Computed values

WC predicts that MoVW$_{2}$ScHf (Cm) (remark: doubtful: it includes the strain energy of another functional's geometry) has an enthalpy of mixing ΔH$_{mix}$ from the Imm2 end members HfScW$_{2}$Mo$_{2}$ and HfScW$_{2}$V$_{2}$ of -17.50 meV/atom.